Task: estimate the r2SCAN result for rhombohedral Cu3Mg2P (R-3m, No. 166) (on the lattice of Mg2Cu3As) (remark: without LO-TO splitting).
Answer: highest phonon wavenumber at q = 0 (without LO–TO splitting) 274 cm^-1